CsKI2O6 in Pm / r2SCAN meta-GGA / strong-absorption onset (α = 10 μm⁻¹) 3.895 eV / R(589 nm) 11.07 % / real refractive index (589 nm) 1.998 / k at 589 nm 0.000 / real refractive index (193 nm) 1.837 / k at 193 nm 0.720
N in No. 20, at 0.5 GPa / MS1 / strong-absorption onset (α = 10 μm⁻¹) 8.767 eV / R(589 nm) 2.893 % / real refractive index (589 nm) 1.410 / k at 589 nm 0.000 / real refractive index (193 nm) 1.545 / k at 193 nm 0.000; vs measured: N2 (solid) at ambient pressure: refractive index = 1.22 (4 K)
Ga2SiSe in I-42d / SCAN0 / strong-absorption onset (α = 10 μm⁻¹) 3.094 eV / R(589 nm) 28.53 % / real refractive index (589 nm) 3.293 / k at 589 nm 0.000 / real refractive index (193 nm) 2.238 / k at 193 nm 2.889
Rb2NaCoH6 in No. 164 / DD-r2SCANH / strong-absorption onset (α = 10 μm⁻¹) 8.313 eV / R(589 nm) 4.449 % / real refractive index (589 nm) 1.535 / k at 589 nm 0.000 / real refractive index (193 nm) 1.741 / k at 193 nm 0.000
Bi2TeO6 in No. 64 / HSE06 hybrid DFT / strong-absorption onset (α = 10 μm⁻¹) 4.063 eV / R(589 nm) 15.48 % / real refractive index (589 nm) 2.297 / k at 589 nm 0.000 / real refractive index (193 nm) 2.682 / k at 193 nm 1.238
AlSCl in No. 160, +1.6% uniaxial strain along [11-20] / r2SCAN+D3(BJ) / strong-absorption onset (α = 10 μm⁻¹) 5.546 eV / R(589 nm) 11.50 % / real refractive index (589 nm) 2.026 / k at 589 nm 0.000 / real refractive index (193 nm) 3.181 / k at 193 nm 1.142
In4AlP4Sb in Imm2 / r2SCAN meta-GGA / strong-absorption onset (α = 10 μm⁻¹) 2.296 eV / R(589 nm) 32.64 % / real refractive index (589 nm) 3.630 / real refractive index (193 nm) 1.254 / k at 193 nm 2.484
MgBi2O6 in P42/mnm, -1% biaxial strain in the (001) plane / HSE06 hybrid DFT / strong-absorption onset (α = 10 μm⁻¹) 3.088 eV / R(589 nm) 16.97 % / real refractive index (589 nm) 2.387 / k at 589 nm 0.166 / real refractive index (193 nm) 1.894 / k at 193 nm 0.670
K2PbSnGeS4 in No. 8, on the lattice of K2PbSnGeSe4 / HSE06 hybrid DFT / strong-absorption onset (α = 10 μm⁻¹) 1.978 eV / R(589 nm) 29.39 % / real refractive index (589 nm) 3.186 / k at 589 nm 0.725 / real refractive index (193 nm) 1.287 / k at 193 nm 2.010
CSe2 in No. 64 / DFT-LDA / strong-absorption onset (α = 10 μm⁻¹) 2.225 eV / R(589 nm) 32.97 % / real refractive index (589 nm) 3.692 / k at 589 nm 0.135 / real refractive index (193 nm) 1.524 / k at 193 nm 0.353
Na2CAs2 in No. 139 / HSE06 hybrid DFT / strong-absorption onset (α = 10 μm⁻¹) 1.467 eV / R(589 nm) 28.94 % / real refractive index (589 nm) 2.511 / k at 589 nm 1.344 / real refractive index (193 nm) 1.953 / k at 193 nm 0.916
ordered Sc0.125Al0.75Ga0.125N in No. 156, +3.6% uniaxial strain along [0001] / r2SCAN meta-GGA / strong-absorption onset (α = 10 μm⁻¹) 4.164 eV / R(589 nm) 14.76 % / real refractive index (589 nm) 2.248 / k at 589 nm 0.000 / real refractive index (193 nm) 2.705 / k at 193 nm 0.746
ScGeNO2 in No. 74, on the lattice of ScTiNO2 / r2SCAN meta-GGA / strong-absorption onset (α = 10 μm⁻¹) 2.798 eV / R(589 nm) 22.31 % / real refractive index (589 nm) 2.787 / k at 589 nm 0.085 / real refractive index (193 nm) 2.163 / k at 193 nm 1.488
CsK2TlCl4 in No. 10, +0.5% biaxial strain in the (010) plane / PBEsol0 / strong-absorption onset (α = 10 μm⁻¹) 5.963 eV / R(589 nm) 6.172 % / real refractive index (589 nm) 1.661 / k at 589 nm 0.000 / real refractive index (193 nm) 2.229 / k at 193 nm 0.389
BaP3 in P21/c / rMS-RPBEl / strong-absorption onset (α = 10 μm⁻¹) 2.135 eV / R(589 nm) 35.81 % / real refractive index (589 nm) 3.938 / k at 589 nm 0.394 / real refractive index (193 nm) 1.874 / k at 193 nm 2.043
ordered YSc0.5In0.5N2 in No. 119 / DFT (PBEsol) / strong-absorption onset (α = 10 μm⁻¹) 1.746 eV / R(589 nm) 33.13 % / real refractive index (589 nm) 3.587 / k at 589 nm 0.645 / real refractive index (193 nm) 2.347 / k at 193 nm 1.710